{"compound": "P63/mmc Ta4AlC3(0001) on R-3c Cr2O3(0001)", "method": "r²SCAN+rVV10", "remark": "this method failed a lab check: work of separation", "interfacial work of separation [J/m^2]": 2.90}
{"compound": "In (110)/V3S (100) interface, coincidence cell 4", "method": "r²SCAN+rVV10", "interfacial work of separation [J/m^2]": 2.14, "minimum atom–atom distance between film and substrate [Å]": 2.76, "contact potential [eV]": 0.477}
{"compound": "1L PdS2 in contact with Ta (110)", "method": "r²SCAN+rVV10 with HSE06 band edges", "remark": "the sheet didn't stay whole; this method failed a lab check: a barrier's change between two contacts, against spectra", "φ_Bn [eV]": 1.32, "φ_Bp [eV]": 0.912}
{"compound": "ZrN (100)/polar orthorhombic ZrO2 (100) interface", "method": "r²SCAN+rVV10", "minimum atom–atom distance between film and substrate [Å]": 2.09, "dipole-induced potential shift at the interface [eV]": -1.87}
{"compound": "WTe2 (001)/PrOBr (001) interface", "method": "r²SCAN+rVV10", "minimum atom–atom distance between film and substrate [Å]": 3.66, "dipole-induced potential shift at the interface [eV]": 0.0157}
{"compound": "amorphous AlNbO4 on 4H-SiC", "method": "r2SCAN", "remark": "a learned potential made the glass", "density of the dielectric [g/cm^3]": 3.38, "electronic contribution to the insulator's dielectric constant": 3.22}
{"compound": "P-4m2 HgCdTe2(001) [zincblende (100)] on F-43m BAs(100)", "method": "r²SCAN+rVV10 with HSE06 band edges", "valence band offset of the film with respect to the substrate [eV]": -0.420, "conduction band offset of the film with respect to the substrate [eV]": -1.74}
{"compound": "Cu (111)/Ti4O5 (001) interface, coincidence cell 2", "method": "r²SCAN+rVV10", "interfacial work of separation [J/m^2]": 1.90, "minimum atom–atom distance between film and substrate [Å]": 2.48, "contact potential [eV]": 2.77}
{"compound": "FeSi (100)/Zr3GeO8 (101) stack", "method": "r²SCAN+rVV10 with HSE06 band edges", "valence band offset of the film with respect to the substrate [eV]": 3.04, "conduction band offset of the film with respect to the substrate [eV]": -1.22}
{"compound": "P63/mmc Zn(0001) on Im-3m W(110), fit 4", "method": "r²SCAN+rVV10", "interfacial work of separation [J/m^2]": 3.28, "minimum atom–atom distance between film and substrate [Å]": 2.65, "contact potential [eV]": -0.916}
{"compound": "InAs0.9375P0.0625/In0.875Ga0.125As0.3125P0.6875 on InP(001)", "method": "HSE06 with spin–orbit coupling", "conduction band offset of the second layer with respect to the first layer [eV]": 0.295, "valence band offset of the first layer with respect to the second layer [eV]": 0.382, "computed band gap of the first layer [eV]": 0.388, "computed band gap of the second layer [eV]": 1.06}
{"compound": "Rb2Se (111)/Al6Ge5 (10-11) stack", "method": "r²SCAN+rVV10 with HSE06 band edges", "valence band offset of the film with respect to the substrate [eV]": -2.19, "conduction band offset of the film with respect to the substrate [eV]": -0.369}